| Compound | Symmetry | Theory | Largest spin moment within a sphere [μB] |
|---|---|---|---|
| MgCo3In2 | P4/mmm | r²SCAN | 1.54 |